## RbCrSe2 [R-3m]
DFT (r2SCAN) results
length of lattice vector a: 3.862 angstrom
c-axis length: 23.09 angstrom
D_calc: 4.936 g/cc
average distance from each atom to its closest neighbor: 2.787 angstrom
shortest interatomic contact: 2.594 angstrom

## monoclinic Ag2 In2 Se6 Si1 [Cc], Ti on the In site (Ti_In) (site 1 of 2), on 1 of 8 sublattice sites
DFT-PBEsol results
remark: doubtful: the moment doesn't fit the electron count, so bands are partly filled on this k-mesh
net spin magnetization integrated over the cell: 0.889 Bohr magnetons
maximum spin magnetic moment on a single atom: 0.716 Bohr magnetons

## monoclinic O2 Sn1 Zn1 [Pm]
PBEsol+D3 results
theoretical widest gap in the density of states around E_F: 0.891 eV
theoretical gap between the highest occupied and lowest unoccupied levels: 0.891 eV

## tetragonal Al1 Fe1 Mn1 [I4mm], (110) facet, 9.4 Å thick
hybrid DFT (HSE06) results
average DOS within approximately ±0.2 eV of the Fermi level: 0.242 states/eV per atom
DOS spin polarization near E_F: 27.47 %
maximum spin magnetic moment on a single atom: 3.598 Bohr magnetons

## Ca2Cu3 [P-3m1]
PET-MAD-S 1.6 (machine-learned potential) results
incompressibility: 39 GPa

## rhombohedral C1 S1 V2 [R-3m]
SG4 results
average DOS within approximately ±0.2 eV of the Fermi level: 0.591 states/eV per atom
average Fermi velocity: 3.130 10⁵ m/s

## orthorhombic Ag1 Cs2 Nb1 Se4 [Fddd], W on the Nb site (W_Nb), on 1 of 4 sublattice sites
r2SCAN+D3(BJ)-ATM results
remark: doubtful: it includes the strain energy of another functional's geometry
energy of substitution: 2.6 eV

## tetragonal Cu1 Ga1 Hg2 Te4 [I-42m]
DFT (r2SCAN) results
length of lattice vector a: 6.261 angstrom
c-axis length: 12.74 angstrom

## tetragonal Hf1 Ni2 Si2 [I4/mmm], Sb on the Ni site (Sb_Ni), on 1 of 10 sublattice sites
DFT-PBEsol results
energy of substitution: 4.1 eV

## monoclinic Ca1 P2 Pd2 [P2/m], neutral antisite P on the Pd sublattice (P_Pd) (site 2 of 2), calculated in a cell of 30 atoms
DFT (r2SCAN) results
average DOS within approximately ±0.4 eV of the Fermi level: 0.328 states/eV per atom

## triclinic As6 B1 Ga5 [P1], Sb on the As site (Sb_As) (site 5 of 6), on 1 of 24 sublattice sites
BEEF-vdW results
remark: doubtful: it includes the strain energy of another functional's geometry
energy of substitution: 0.0 eV

## triclinic Al2 Li4 S5 Se3 Tl2 [P1]
DFT (r2SCAN) results
remark: doubtful: it includes the strain energy of another functional's geometry
heat of formation: -1.1 eV atom⁻¹

## Zr4NbC5 [R-3m]
r2SCAN+D3(BJ) results
average DOS within approximately ±0.4 eV of the Fermi level: 0.215 states/eV per atom

## rhombohedral Ca1 O4 Pu1 [R-3m], (11-20) facet, 7.7 Å thick
DFT (r2SCAN) results
remark: doubtful: it includes the strain energy of another functional's geometry
E_surf: 0.8 J/m2

## trigonal As2 C2 Hf3 V1 [P3m1], neutral H interstitial (H_i), calculated in a cell of 32 atoms
r2SCAN+SOC results
average DOS within approximately ±0.4 eV of the Fermi level: 0.377 states/eV per atom

## tetragonal Ni1 O4 Ta1 [I41md], (100) facet, 9.8 Å thick
r2SCAN+rVV10 results
VBM depth below vacuum: 7.3 eV